DFT results

PtPdSi2 [#26], (010) surface, d_slab = 11.9 Å
functional: LDA
surface energy: 2.38 J/m²